First-principles data

* jarandolite CaB3O4(OH)3: r²SCAN high-frequency dielectric constant 2.62, lattice contribution to the static dielectric constant 3.45, refractive index 1.62, Δn 0.052, reflectivity below the band gap 0.056, electronic polarizability 10.1 Å³ per formula unit
* ZnBeS2 (R3m): r²SCAN high-frequency dielectric constant 5.19, lattice contribution to the static dielectric constant 2.82, refractive index 2.28, Δn 0.028, reflectivity below the band gap 0.152, electronic polarizability 9.45 Å³ per formula unit
* Bi(TeO3)F (Pca2_1): r²SCAN high-frequency dielectric constant 4.60, lattice contribution to the static dielectric constant 29.4, refractive index 2.15, Δn 0.089, reflectivity below the band gap 0.133, electronic polarizability 11.9 Å³ per formula unit
* hafnium molybdate (P-31c): r2SCAN and r2SCAN+rVV10 (remark: has imaginary modes) high-frequency dielectric constant 3.81, lattice contribution to the static dielectric constant 7.48, refractive index 1.95, Δn 0.122, reflectivity below the band gap 0.104, electronic polarizability 19.3 Å³ per formula unit